Calculated properties

V6CrRu (P4/mmm); DFT-r2SCAN; power reflection coefficient at 589 nm 61.80 %
AlGa<sub>3</sub>As<sub>3</sub>Sb (Cm); GAM; power reflection coefficient at 589 nm 43.03 %; refractive index n (λ = 589 nm) 4.166; extinction coefficient k at 589 nm 1.601; refractive index n (λ = 193 nm) 0.890; extinction coefficient k at 193 nm 2.301
Au5Sn (R32); DFT-PBEsol; power reflection coefficient at 589 nm 69.21 %; refractive index n (λ = 589 nm) 1.777; extinction coefficient k at 589 nm 3.921; extinction coefficient k at 193 nm 1.746
TaTi2SnS8 (P2/m); r2SCAN+D3(BJ); power reflection coefficient at 589 nm 36.99 %; refractive index n (λ = 589 nm) 3.338; extinction coefficient k at 589 nm 1.540; refractive index n (λ = 193 nm) 2.119; extinction coefficient k at 193 nm 1.966
In<sub>2</sub>ZnPdIr<sub>2</sub>Ti<sub>2</sub>Hf (Amm2); DFT-r2SCAN; power reflection coefficient at 589 nm 54.73 %; refractive index n (λ = 589 nm) 3.572; extinction coefficient k at 589 nm 3.265; refractive index n (λ = 193 nm) 1.474; extinction coefficient k at 193 nm 2.262
Au6Si (R-3); v2-sregTM; power reflection coefficient at 589 nm 65.14 %; refractive index n (λ = 589 nm) 1.672; extinction coefficient k at 589 nm 3.471; refractive index n (λ = 193 nm) 1.696; extinction coefficient k at 193 nm 1.685
Ge<sub>3</sub>NO<sub>4</sub>F<sub>3</sub> (R3); HSEsol; power reflection coefficient at 589 nm 8.965 %; refractive index n (λ = 589 nm) 1.855; extinction coefficient k at 589 nm 0.000; refractive index n (λ = 193 nm) 1.964; extinction coefficient k at 193 nm 0.759
Au<sub>3</sub>PtB<sub>4</sub> (C222); MVS; power reflection coefficient at 589 nm 37.76 %; refractive index n (λ = 589 nm) 1.454; extinction coefficient k at 589 nm 1.823; refractive index n (λ = 193 nm) 1.615; extinction coefficient k at 193 nm 1.766
Hf2TiN2 (C2/m); DFT-PBEsol; power reflection coefficient at 589 nm 51.21 %; refractive index n (λ = 589 nm) 2.798; extinction coefficient k at 589 nm 2.918; refractive index n (λ = 193 nm) 1.926; extinction coefficient k at 193 nm 1.661
CrNi5C2N2 (Cm); DFT-PBEsol; power reflection coefficient at 589 nm 56.80 %; refractive index n (λ = 589 nm) 2.929; extinction coefficient k at 589 nm 3.418; refractive index n (λ = 193 nm) 1.801; extinction coefficient k at 193 nm 1.905
ZnCu<sub>2</sub>GeS<sub>2</sub>Te<sub>2</sub> (Fmm2); DFT-r2SCAN; power reflection coefficient at 589 nm 26.64 %; refractive index n (λ = 589 nm) 2.957; extinction coefficient k at 589 nm 0.683; refractive index n (λ = 193 nm) 2.108; extinction coefficient k at 193 nm 1.976
HfTiN2 (I41/amd), neutral Hf vacancy, 32-atom cell; DFT-PBEsol; power reflection coefficient at 589 nm 34.51 %; refractive index n (λ = 589 nm) 1.118; refractive index n (λ = 193 nm) 2.211; extinction coefficient k at 193 nm 1.736
Sr2MgH6 (P-3m1); DFT-r2SCAN; power reflection coefficient at 589 nm 13.36 %; refractive index n (λ = 589 nm) 2.152; extinction coefficient k at 589 nm 0.000; refractive index n (λ = 193 nm) 1.945; extinction coefficient k at 193 nm 1.639
CuFrF<sub>3</sub> (I4/mcm); EV93; power reflection coefficient at 589 nm 0.926 %; refractive index n (λ = 589 nm) 1.015; extinction coefficient k at 589 nm 0.194; refractive index n (λ = 193 nm) 1.701; extinction coefficient k at 193 nm 0.073
PbSnSeTe (I-4m2); optB88-vdW; power reflection coefficient at 589 nm 68.79 %; refractive index n (λ = 589 nm) 4.819; extinction coefficient k at 589 nm 5.282; refractive index n (λ = 193 nm) 1.366; extinction coefficient k at 193 nm 1.456
CoTiSi (P-62m), substitutional magnesium impurity at the titanium site (Mg<sub>Ti</sub>), 16.7% Mg doping; BEEF-vdW; power reflection coefficient at 589 nm 54.43 %; refractive index n (λ = 589 nm) 3.254; extinction coefficient k at 589 nm 3.235; refractive index n (λ = 193 nm) 1.835; extinction coefficient k at 193 nm 2.030
Cd<sub>2</sub>CaSbBr<sub>3</sub> (P4/mmm); DFT-PBEsol; power reflection coefficient at 589 nm 24.80 %; refractive index n (λ = 589 nm) 2.702; extinction coefficient k at 589 nm 0.818; refractive index n (λ = 193 nm) 1.486; extinction coefficient k at 193 nm 1.552
2H-SiC, substitutional oxygen impurity at the carbon site (O<sub>C</sub>), substitution level 1/18; DFT-PBEsol; power reflection coefficient at 589 nm 13.73 %; refractive index n (λ = 589 nm) 2.139; extinction coefficient k at 589 nm 0.255; refractive index n (λ = 193 nm) 3.610; extinction coefficient k at 193 nm 2.288
Cu<sub>4</sub>Ge<sub>2</sub>Te<sub>5</sub>Se (P1); DFT-r2SCAN; power reflection coefficient at 589 nm 35.80 %; refractive index n (λ = 589 nm) 3.215; extinction coefficient k at 589 nm 1.505; refractive index n (λ = 193 nm) 1.922; extinction coefficient k at 193 nm 2.114
SrWF6 (C2); DFT-r2SCAN; power reflection coefficient at 589 nm 4.186 %; refractive index n (λ = 589 nm) 1.514; extinction coefficient k at 589 nm 0.001; refractive index n (λ = 193 nm) 2.027; extinction coefficient k at 193 nm 0.048
PbHg<sub>2</sub>BeS<sub>4</sub> (P-42m); rMGGAC; power reflection coefficient at 589 nm 24.65 %; refractive index n (λ = 589 nm) 2.852; extinction coefficient k at 589 nm 0.550; refractive index n (λ = 193 nm) 1.734; extinction coefficient k at 193 nm 1.392
AuAgCoY₈ (Cm, #8); DFT-r2SCAN; power reflection coefficient at 589 nm 51.18 %; refractive index n (λ = 589 nm) 2.660; extinction coefficient k at 589 nm 2.898; refractive index n (λ = 193 nm) 1.183; extinction coefficient k at 193 nm 1.523
AlAgS<sub>2</sub> (P3m1), substitutional calcium impurity at the silver site (Ca<sub>Ag</sub>), 11.1% Ca doping; DFT-r2SCAN; power reflection coefficient at 589 nm 21.25 %; refractive index n (λ = 589 nm) 2.709; extinction coefficient k at 589 nm 0.061; refractive index n (λ = 193 nm) 2.527; extinction coefficient k at 193 nm 1.851
Ge4SeTe2S (Cm); HLE16; power reflection coefficient at 589 nm 63.03 %; extinction coefficient k at 589 nm 4.294; refractive index n (λ = 193 nm) 1.135; extinction coefficient k at 193 nm 1.826